{"compound": "substitutional O_N in the a-Ta₂O₅-based stack between TiN(001) electrodes, O excess 5.2 nm⁻²", "system": "in the electrode's outer plane at interface 1, at a site bonded to 5 Ti, 8.6×10¹³ per cm²", "method": "HSE06 hybrid DFT", "remark": "one site in one model", "Bader charge of the O atom [e]": -1.40}